Computed values

monoclinic HfO2 in P21/c, Ba on Hf's site next to W on Hf's site, charge -1, spin 1/2, about C1 symmetry, nucleus: W with 6 O at 1.76 to 2.11 Å, part of the defect and with the most spin by HSE06 (remark: transition-metal guests' couplings missed their lab check; much of the isotropic part may be the PAW potential's error; the PAW potential made test molecules' isotropic parts too large; the orbital term is left out, and may be large; the isotropic part lacks core polarization; in a test radical the isotropic part was over 25% off the all-electron value) -> ¹⁸³W A-tensor principal component with the smallest absolute value -133 MHz, intermediate-magnitude principal value of A(¹⁸³W) -153 MHz, ¹⁸³W hyperfine coupling Azz (principal component with the largest absolute value) -256 MHz
HfZrO4 in Pc, N on O's site next to W on Hf's site, polar orthorhombic phase, Hf and Zr in alternate (001) planes, charge -1, spin 1, on the O site with 2 Hf and 2 Zr at a mean 2.19 Å, about C1 symmetry, nucleus: W with 1 N at 2.05 Å and 6 O at 2.06 to 2.30 Å, part of the defect and with the most spin by HSE06 (remark: transition-metal guests' couplings missed their lab check; much of the isotropic part may be the PAW potential's error; the PAW potential made test molecules' isotropic parts too large; the orbital term is left out, and may be large; the isotropic part lacks core polarization; in a test radical the isotropic part was over 25% off the all-electron value) -> ¹⁸³W A-tensor principal component with the smallest absolute value -163 MHz, intermediate-magnitude principal value of A(¹⁸³W) -184 MHz, ¹⁸³W hyperfine coupling Azz (principal component with the largest absolute value) -195 MHz